Simulation summary

We ran r2SCAN on r2SCAN+rVV10 geometries on a surface Ni atom (bonded to 6 Al and 3 Ni, and to C and Ni of the adsorbate; level with the adsorbate-free surface's top heavy atom; one of 2 alike) beside intact adsorbed Ni(CO)4 on bare NiAl(110) (coverage 1.08 per nm²) (remark: partly dissociated, with a bond stretched by over 18%; at best metastable, as a reacted form is lower) and found that its ground-state q_Bader(Ni) is -1.22 e and its Ni Bader charge (core-hole state, incl. hole charge) is -0.59 e.